HSE predicts that orthorhombic intermetallic K3Au5Tl [Imma] (r2SCAN structure, axes a < c < b) has a mean Fermi velocity v_F of 5.86 ×10⁵ m/s.

LAK on r²SCAN geometries predicts that an In atom (bonded to 5 O; to 6 O without the defect; 2.96 Å from the defect) at interstitial H (charge +1; as a hydroxyl; nearest metals Ga at 2.5 Å, Ga at 2.5 Å, In at 2.7 Å, In at 2.7 Å and In at 3.0 Å) in InGaZnO4 (amorphous, quench rate = 3 K/ps) (remark: such values missed their lab check, which had only other elements; a learned potential made the glass) has a ¹¹⁵In quadrupolar coupling constant C_Q of -304 MHz.